With r2SCAN-D4//ωB97X-D3(BJ), we obtain for the gas-phase dissociation ZrPh(OMe)3 → ZrPh(OMe)2 + OCH3 (remark: not checked against measurements) a bond dissociation energy at 0 K of 4.83 eV.
Calculations on Sr substituting for Pb (Sr_Pb) in tetragonal PbTiO3 (P4mm) with DD-RSH-CAM yield a minimum Sr–O interatomic distance in charge state 0 of 2.56 Å and a Sr dopant offset from the lattice site at q = 0 of 0.13 Å.
Calculations on Co substituting for Mg (Co_Mg) in rock-salt MgO (in the q = +1 charge state) with r2SCAN + T-matrix (remark: not checked against measurements; the defect's scattering is probably a little low; a charged defect's resonance can depend on the cell's size) yield a lowest resonant phonon-scattering frequency, sharp or broad, from the scattering phase shifts of 14 THz.
Calculations on Si–Si scission by aqueous NH4⁺/HF2⁻ in SiH2(OH)-SiH3 (Si cluster model) (associative reaction path, 1 M etchant as a preformed complex, 3 added explicit waters) with ωB97M-V/SMD//B3LYP-D4 (remark: this method missed its lab check) yield an electronic energy of the entrance-channel complex relative to the separated-reactant asymptote of -27.9 kJ mol⁻¹, a ΔE_elec of the first intermediate (adduct) vs. separated reactants of -43.5 kJ mol⁻¹, an electronic energy of transition state 2, where the silicon–fluorine bond forms, relative to infinitely separated reactants of -4.2 kJ mol⁻¹, an E_elec rel. to isolated reactants (2nd intermediate, adduct) of -21.1 kJ mol⁻¹, an electronic energy of the third transition state relative to the separated reactants (Si-Si breaks) of 4.3 kJ/mol and an INT3 ΔEel vs. isolated reactants (bond broken, new group bound to the centre) of -14.1 kJ mol⁻¹.
Calculations on V_O with NH added, near the amorphous SiO2/amorphous InGaZnO4 interface (in the amorphous SiO2, 0.3 Å away from interface 1) with hybrid DFT (HSE06) (remark: one site in one model; the passivant doesn't stay bonded at the defect) yield a net spin moment, q = +6 of 0.00 μB.
With G0W0@ωB97X-D3(BJ)//ωB97X-D3(BJ), we obtain for gaseous SiF3(OiPr) (name: trifluoro(isopropoxy)silane) an electron binding energy of occupied level 1, numbered downward from the highest with degenerate levels taken together of 11.8 eV, an electron binding energy of occupied level 2, numbered downward from the highest with degenerate levels taken together of 12.3 eV, an electron binding energy of occupied level 3, numbered downward from the highest with degenerate levels taken together of 13.6 eV, an electron binding energy of occupied level 4, numbered downward from the highest with degenerate levels taken together of 14.1 eV, an electron binding energy of occupied level 5, numbered downward from the highest with degenerate levels taken together of 14.2 eV and an electron binding energy of occupied level 6, numbered downward from the highest with degenerate levels taken together of 14.4 eV.
Calculations on the reaction Ni(iPr-amd)2(g) + 4 AlH3(N(CH3)3)(g) → NiAl3(s) + AlH2(iPr-amd)(g) + 4 N(CH3)3(g) + 2 CH3CHCH2(g) + CH3CN(g) + 9/2 H2(g) + NH3(g) (iPr-amd: N,N'-diisopropylacetamidinate) with ωB97M(2) with measured sublimation enthalpies and rev-vdW-DF2's formation energy of the solid (remark: the same calculation in ωB97M-V missed its lab check) yield a reaction enthalpy at 298 K of -0.95 eV.
With PBEsol on HSE06 geometries, we obtain for a Ge–N defect pair (Ge_Y–N_O) in cubic Y2O3 (Ia-3) (q = +1, S = 1/2, 6-fold coordinated Y site with a mean O–Y distance of 2.28 Å, approximate C1 symmetry) a net spin magnetization summed over all Ge sites of -0.01 electrons, a net spin magnetization summed over all N sites of 0.77 electrons, a net spin magnetization summed over all O sites of 0.23 electrons and a net spin magnetization summed over all Y sites of 0.01 electrons.
Calculations on a slab model of the monoclinic ZrO2 (-111) surface (P21/c, free-standing, 6 cation layers) (1 Si_Zr in a bare 2×1 cell of 89 Å², dopants in the first subsurface cation layer) with r2SCAN+rVV10 (remark: not checked against measurements) yield a Si incorporation energy with uptake of α-cristobalite SiO2 and release of monoclinic ZrO2 of 2.076 eV per Si and a ΔE_vac(doped) − ΔE_vac(undoped) with ΔE_vac taken as dopant-side face minus far face of -0.06 eV.
With harmonic transition-state theory on RPBE//rev-vdW-DF2, we obtain for the reaction Ir(CH2CHCHCH2)(Cp)* → Ir(CH2CHCCH2)(Cp)* + H* on Ir(111) precovered with 5.6 CO per nm² (slab area 1.61 × 10⁻¹⁴ cm² per cell) (remark: the barrier may be too low, as DFT didn't follow the whole path; the saddle is mainly another motion than the bond's breaking; may be too fast, as any rise to the separated fragments isn't counted; the reactant is unbound in this method, so this means little) a log10 of the forward rate coefficient in s⁻¹ at 200 °C of 7.3, a log10 of the forward rate coefficient in s⁻¹ at 300 °C of 8.3 and a log10 of the forward rate coefficient in s⁻¹ at 400 °C of 9.0.
Calculations on a free-standing (11-20) slab, 3.06 nm thick, of WC (P-6m2) (21-atomic-layer-thick film) with RPBE on rescaled r2SCAN geometries (remark: not checked against measurements) yield a formation energy per atom relative to the parent bulk crystal at 0 K of 0.152 eV atom⁻¹ and a surface excess energy based on nominal area at 0 K of 3.51 J m⁻².
Calculations on the P63mc phase of AlN incorporating 1.3×10²¹ Pb atoms per cm³ in place of 2.78% of its Al atoms (neutral dopants in a periodic supercell, undoped r2SCAN lattice parameters, without SOC) with TASK on r2SCAN geometries (remark: not checked against measurements; the conduction band edge is ill-defined) yield a doping-induced shift of the lowest level of the split conduction band edge (minority spin) of -2.386 eV, a spectral weight, lowest split CBM level (minority spin) of 18 %, a doping-induced shift of the second-lowest level of the split conduction band edge (minority spin) of 0.208 eV and a spectral weight of the second-lowest minority-spin level derived from the conduction-band edge of 80 %.
Calculations on an N atom (bonded to 2 C and Sn; N-C 1.37 to 1.46 Å, N-Sn 2.10 Å) of intact adsorbed Sn(NMe2)4 on clean β-Si3N4(0001) surface (surface coverage 0.67 nm⁻²) with HSE06 ΔSCF on r2SCAN+rVV10 geometries (remark: not checked against measurements; the surface is metastable, as it has a lower form) yield a N 1s core-electron binding energy shift (ΔCEBE) relative to N attached to 2 C and one Sn in gaseous Sn(N(CH3)2)4 of 1.17 eV.
With r2SCAN on r2SCAN+rVV10 geometries, we obtain for one Kr atom in amorphous MgSiO3 (at one cell's bottleneck, in a ring of 3 Mg, 2 Si and 5 O atoms, centred 1.49 Å from the nearest atom of the undisturbed glass, closest contact Kr to O 2.55 Å) (remark: not checked against measurements; a learned potential made the glass; bonds of the glass change; one of the path's saddles is unconfirmed, so the barrier may be too low; a lower path may be missing) an energy barrier for permeation from the gas phase to the highest saddle point on the most favourable path through the glass of 4.75 eV and a migration barrier from the lowest-energy site to the highest saddle point on the most favorable path through the glass of 3.77 eV.
With RPBE//r2SCAN+rVV10, we obtain for the reaction H(surface) + 1/2 F2(g) → F(surface) + 1/2 H2(g) on 4H-SiC(000-1)–H (one H per topmost C) after F substitution at 6.1 sites per nm² (periodic surface cell, 0.98 nm² in area) (remark: r2SCAN+rVV10 missed its lab check on metals; a rebuilt layer, which a real surface needn't reach; on the hexagonally stacked one of this polytype's two terraces) an integral reaction energy at this coverage, averaged from zero coverage of -2.19 eV.
Calculations on the surface reaction Al(CH3)I_ads → Al(CH3)_ads + I_ads on single-crystal Cu(111) with optB88-vdW//rev-vdW-DF2 (remark: the same calculation in rev-vdW-DF2 missed its lab check; a bond is so stretched that an adsorbate may be little more than its pieces) yield a barrier height from the adsorbed reactant to the transition state of 0.06 eV.
With DFT (r2SCAN), we obtain for a Ga atom (bonded to 4 O; 2.47 Å from the defect) at an O vacancy holding two H (charge 0; as one H on metal and a hydroxyl; the missing O was bonded to 3 In; nearest metals In at 2.0 Å, In at 2.2 Å, In at 2.3 Å, Zn at 3.0 Å and In at 3.2 Å) in amorphous InGaZnO4 (remark: such values missed their lab check; a learned potential made the glass; includes a lasting rearrangement of the glass) a gallium-71 quadrupolar coupling C_Q of 18.9 MHz and an EFG tensor asymmetry of 0.46.
With HSE06 on r2SCAN geometries, we obtain for GaAlAs2 (P-4m2) doped with selenium to 6.8×10²⁰ cm⁻³ (3.12% of the arsenic sites) (ordered alloy, neutral dopants in a periodic supercell, undoped r2SCAN lattice parameters, without SOC) (remark: not checked against measurements; the sampled k-points may miss some valleys) an EF − EC of 0.421 eV.
Calculations on a Ge–Nb defect pair (Ge_Zr–Nb_Zr) in monoclinic ZrO2 (lowest formation energy configuration for each q) with hybrid DFT (HSE06) (remark: not checked against measurements) yield a relaxation volume (charge state +1, electron reservoir at the VBM) of -7.6 Å3, a charge-state +1 relaxation volume, Fermi level pinned to the conduction band edge of -8.2 Å3, a change in formation energy per unit tensile biaxial strain in the (001) plane for charge state +1 with the Fermi level at the valence band maximum of 313 meV/% and a linear coefficient of E_f(ε) for uniaxial stress in the [100] direction, ε > 0 in tension, charge state +1, εF at the VBM of 103 meV/%.
With DFT (r2SCAN), we obtain for a Ga atom (with a share of the trapped electrons; neighbours O at 1.87, 1.97 and 2.11 Å; nearest metal In at 2.64 Å; 1.78 Å from the defect) at an O vacancy (charge 0; the missing O was bonded to 2 In and 1 Ga; nearest metals In at 1.6 Å, Ga at 1.8 Å, In at 2.7 Å, Ga at 3.0 Å and Ga at 3.3 Å) in amorphous InGaO_x (In/Ga = 1/2) (remark: a learned potential made the glass) an additional s electron count in the atom's sphere compared with its defect-free value of 0.12.
With HSE06-D3(BJ)//r2SCAN+rVV10, we obtain for the reaction Ge-H* + ZnEt2 → Ge-ZnEt* + C2H6 (ligand exchange on a hydrogen-ended surface) on Ge(111), with one H on each top Ge atom (1.25 nm² cell) (remark: not checked against measurements) a barrier height referenced to the adsorbed state of 1.10 eV, an apparent barrier referenced to separated reactants of 0.56 eV, an Ea,rev (from adsorbed products) of 2.19 eV and an overall barrier height, largest energy difference between any state and a later, higher one, counting desorption of 1.10 eV.
Calculations on a single W adatom on a coherently strained Mo bilayer on a substrate of Ta(110) with transition-state theory on RPBE with r2SCAN+rVV10's prefactor (remark: not checked against measurements; the added element's arrangement is assumed) yield a single-path hopping rate in the most favourable direction at 25 °C of 0.12 s⁻¹, a single-path hopping rate in the most favourable direction at 100 °C of 58 s⁻¹, a single-path hopping rate in the most favourable direction at 250 °C of 64000 s⁻¹ and a single-path hopping rate in the most favourable direction at 400 °C of 3.1e+06 s⁻¹.
With PBEsol on r2SCAN geometries, we obtain for Nb diffusion via vacancies in RhAl (Pm-3m) (substitutional on the Rh site, paired with V_Rh) (remark: not checked against measurements) an Eb(solute–vacancy), with Eb > 0 for attraction of 0.10 eV.
Calculations on an H atom (neighbours In at 1.93 Å (which has 5 O), In at 1.94 Å (4 O); nearest O at 2.42 and 2.58 Å) at interstitial H (charge -1; as H on metal; nearest metals In at 1.9 Å, In at 1.9 Å, Ga at 2.3 Å, In at 3.2 Å and Ga at 3.3 Å) in amorphous InGaO_x (In/Ga = 2/1) with DFT (r2SCAN) (remark: such values missed their lab check, which had only other elements; a learned potential made the glass; usually not the lowest form at this charge) yield a ²H C_Q of 0.056 MHz and an EFG tensor asymmetry of 0.30.
Calculations on an O atom (bonded to 4 Ga; 2.77 Å from the defect) at interstitial H (charge -1; as H on metal; nearest metals Ga at 1.6 Å, Ga at 2.8 Å, Ga at 2.9 Å, Ga at 3.0 Å and Ga at 3.2 Å) in Ga2O3 with an amorphous structure with LAK on r2SCAN geometries (remark: such values missed their lab check; a learned potential made the glass; usually not the lowest form at this charge) yield a ¹⁷O quadrupole coupling constant (C_Q) of 1.70 MHz.
Calculations on an O vacancy with added N near the interface of Al2SiO5 on GaN(0001) (0.8 Å into the amorphous Al2SiO5 from interface 1, the Ga face, (0001), of GaN against Al2SiO5) with HISS (remark: one site in one model; the glass itself may hold the carrier; the same calculation in HSE06 missed its lab check) yield a trap energy ET − EV for the +3/+2 transition, with respect to the GaN valence band of 0.08 eV.
With binary-encounter-Bethe (BEB) theory on G0W0 levels//ωB97X-D3(BJ), we obtain for gaseous SiHClBrI (name: bromochloroiodosilane) (remark: not checked against measurements) a total electron-impact ionization cross section at 12 eV of 0.781 Å², a total electron-impact ionization cross section at 15 eV of 3.36 Å², a total electron-impact ionization cross section at 20 eV of 7.58 Å², a total electron-impact ionization cross section at 30 eV of 12.7 Å², a total electron-impact ionization cross section at 50 eV of 16.0 Å² and a total electron-impact ionization cross section at 70 eV of 16.1 Å².
With DFT-PBEsol, we obtain for the band of the skeletal bend at Si bonded to three F and two Ru (mixed with the Ru-F stretch of F bonded to Ru and Si; the lower in wavenumber of 2 such; one mode per cell) at the reacting site before the step F* + SiF3* → SiF4 (earlier: SiF4 dissociates at its bond to F) on bare Ru(0001) (1.0 nm² cell) (remark: not checked against measurements) an infrared intensity per cell for polarization perpendicular to the surface of 0.0 km/mol.
Calculations on the RhF6···CH3CH(CH3)OH reactant complex on the gas-phase protonolysis pathway to Rh(CH3CH(CH3)O)F5 + HF (total spin 3/2) with ωB97X-D3(BJ) yield a H–F distance (bond formed in the reaction) of 1.13 Å and a Mayer bond order of the H–F bond formed in the reaction of 0.52.
Calculations on the monoanion [Pd(C2O4)(OH)(H2O)]⁻ in water solution (square planar, singlet, ligand bound by 2 carboxyl O; ligand, in any protonation state: oxalate) with B3LYP-D4/C-PCM with no outer waters yield a highest normal-mode frequency (harmonic) of 3791 cm⁻¹.
With r2SCAN-D4/SMD//B3LYP-D4, we obtain for the wet-etch reaction in which liquid water breaks the Ge-Ge bond of germanium modeled as a Ge(GeH3)(OH)2-GeH3 cluster (no further explicit waters, etchant at 1 mol/L, an alternative to the lowest path found, direct path with no adduct) (remark: this method missed its lab check; ωB97M-V's barriers for Ge and SiGe are far above those from measured etch rates) a maximum Gibbs energy rise from the reactants or any minimum to a later transition state at 25 °C of 164.4 kJ mol⁻¹.
Calculations on NiCp2 adsorbed on Al-terminated Ni2Al3(10-11) with rev-vdW-DF2 yield a ΔZPVE on adsorption of 0 eV, a net Bader charge of the adsorbate of -1.26 e, a work function shift on adsorption at 1 adsorbate per 1.93 nm² of 0.19 eV and a highest unscaled harmonic adsorbate frequency ω_max of 3154 cm⁻¹.